Simulation summary

SnMnS4 in P2/m by r²SCAN (remark: doubtful: it includes the strain energy of another functional's geometry) → formation energy -0.62 eV/atom
ScIn2YO6 in P1 by r²SCAN → formation energy -2.82 eV/atom
Pt2AuIn in P4/mmm by RPA@r²SCAN (remark: doubtful: it includes the strain energy of another functional's geometry) → formation energy -0.38 eV/atom
K3Tl2InI6 in Cm by SevenNet-l3i5 (machine-learned potential) → formation energy -1.14 eV/atom